DFT-HSE06 run on In2Ga5As7 (indium gallium arsenide) (space group Cm, no. 8), Cm ordering, 33% unlike pairs (remark: doubtful: it includes the strain energy of another functional's geometry) finished: E_rel (reference: Cm ordering, 48% unlike pairs) = 1.720 meV/atom